Computed values

| Compound | Symmetry | System | Functional | Average volume per atom [Å3/atom] |
|---|---|---|---|---|
| C$_{2}$H$_{6}$Cl$_{5}$SeTa | Cmc2$_{1}$, #36 | under 1 GPa pressure | rVV10 | 16 |
| NbAu | P4/mmm, #123 | (001) biaxial strain, ε = +2% | r²SCAN | 18 |
| Li$_{4}$HF$_{3}$ | Pm$\bar{3}$m, #221 | +0.75% [111] uniaxial strain | HSE | 8 |
| Sc$_{3}$Ni$_{2}$Hg | P4/mmm, #123 | - | HSE12s | 18 |